According to DFT-r2SCAN, Y diffusing by the vacancy mechanism in HfC (hafnium(IV) carbide) in No. 225 (on the Hf sublattice, in a pair with one Hf vacancy) (remark: not checked against measurements) has a vacancy–solute binding energy, positive for attraction of 0.82 eV.
According to DFT-r2SCAN, In diffusing by the vacancy mechanism in Ti₂CN in No. 141 (ordered compound, not a random alloy, X_Ti–V_Ti pair (X = migrating atom)) (remark: not checked against measurements) has a vacancy–solute binding energy, positive for attraction of 0.14 eV.
At the optB86b-vdW on r²SCAN geometries level, Sc diffusing by the vacancy mechanism in IrAl in No. 221 (on the Al sublattice, in a pair with one Al vacancy) (remark: not checked against measurements) shows a vacancy–solute binding energy, positive for attraction of 0.00 eV.
At the RPBE on r²SCAN geometries level, Fe migration by the vacancy mechanism in ZrN in Fm-3m (on N's site, paired with a vacancy of N) (remark: not checked against measurements) shows a vacancy–solute binding energy, positive for attraction of 0.02 eV.
According to DFT-r2SCAN, W diffusing by the vacancy mechanism in Ni₂Al₃ in No. 164 (on the Al sublattice, in a pair with one Al vacancy) (remark: not checked against measurements) has a vacancy–solute binding energy, positive for attraction of 0.13 eV.
At the optB86b-vdW on r²SCAN geometries level, Be diffusing by the vacancy mechanism in Ti₃SiC₂ (titanium carbosilicide) in No. 194 (on the Si sublattice, in a pair with one Si vacancy) (remark: not checked against measurements) shows a vacancy–solute binding energy, positive for attraction of -0.02 eV.
According to RPBE on r²SCAN geometries, Nb diffusing by the vacancy mechanism in ScAl in No. 221 (on the Sc sublattice, in a pair with one Sc vacancy) (remark: not checked against measurements) has a vacancy–solute binding energy, positive for attraction of 0.17 eV.
According to RPBE on r²SCAN geometries, Cd diffusing by the vacancy mechanism in OsAl in No. 221 (on the Os sublattice, in a pair with one Os vacancy) (remark: not checked against measurements) has a vacancy–solute binding energy, positive for attraction of 0.28 eV.
According to DFT-r2SCAN, Ga diffusing by the vacancy mechanism in RuAl (ruthenium monoaluminide) in No. 221 (on the Ru sublattice, in a pair with one Ru vacancy) (remark: not checked against measurements) has a vacancy–solute binding energy, positive for attraction of 0.30 eV.
At the RPBE on r²SCAN geometries level, Bi diffusing by the vacancy mechanism in TiB₂ (titanium diboride) in No. 191 (on the Ti sublattice, in a pair with one Ti vacancy) (remark: not checked against measurements; may not be converged with the cell's size) shows a vacancy–solute binding energy, positive for attraction of 0.74 eV.
At the PBEsol on r²SCAN geometries level, Bi diffusing by the vacancy mechanism in Ti₂AlN in No. 194 (on the Al sublattice, in a pair with one Al vacancy) (remark: not checked against measurements) shows a vacancy–solute binding energy, positive for attraction of 0.48 eV.
At the optB86b-vdW on r²SCAN geometries level, Fe diffusing by the vacancy mechanism in ZrB₂ (zirconium boride) in No. 191 (on the Zr sublattice, in a pair with one Zr vacancy) (remark: not checked against measurements; may not be converged with the cell's size) shows a vacancy–solute binding energy, positive for attraction of 0.04 eV.